crystal & symmetry & case & theory & remark & result \\
\hline
monoclinic ZrHfO$_4$ & Pc & Mg-on-Hf substitution (Mg$_{\mathrm{Hf}}$), an ordered alloy & HSE06 & - & net spin moment (charge -1) 1 μB; net spin moment (charge -2) 0 μB \\
hexagonal BaAlBO$_3$F$_2$ & P$\bar{6}$2c & Al-site vacancy (V$_{\mathrm{Al}}$), in the growth that favours it most & r2SCAN with HSE06 band edges & - & formation energy with Fermi level in mid gap 1.87 eV \\
FeCo10B3 & Fm-3m & Co and Fe on each other's sites, charge: 0 & r2SCAN & - & energy to exchange two nearby atoms 0.05 eV \\
inverse perovskite Sr$_3$GeO & Pnma & Li-on-Sr substitution (Li$_{\mathrm{Sr}}$), site 8d at 0.22 0.03 0.72 & r2SCAN+rVV10 with HSE06 band edges & - & transition level above valence band (0/-1) 0.01 eV; transition level below conduction band (0/-1) 0.73 eV \\
tetragonal BeCdTe$_2$ & I$\bar{4}$2d & F-on-Te substitution (F$_{\mathrm{Te}}$), in the growth that favours it most & r2SCAN+rVV10 with HSE06 band edges & - & formation energy with Fermi level at valence band top (charge +1) 1.34 eV; formation energy with Fermi level at valence band top (charge 0) 2.66 eV; formation energy with Fermi level at valence band top (charge -1) 3.52 eV; formation energy with Fermi level at valence band top (charge -2) 6.33 eV; formation energy with Fermi level at valence band top (charge -3) 8.59 eV \\
(10$\bar{1}$1)-oriented rhombohedral GaCo$_4$Mn$_2$Si surface & R$\bar{3}$m & Co-terminated, with Ga beneath & r2SCAN & - & work function 4.52 eV \\
zinc-blende InP & F-43m & interstitial Ti, in the growth that favours it most & r2SCAN+rVV10 with HSE06 band edges & further charges may be stable & formation energy with Fermi level in mid gap 2.91 eV \\
AgGaSiS4 & I-4 & S vacancy, in the growth that favours it most & r2SCAN with HSE06 band edges & - & formation energy with Fermi level at valence band top (charge +2) -0.17 eV; formation energy with Fermi level at valence band top (charge 0) 1.58 eV; formation energy with Fermi level at valence band top (charge -1) 3.78 eV; formation energy with Fermi level at valence band top (charge -2) 6.63 eV \\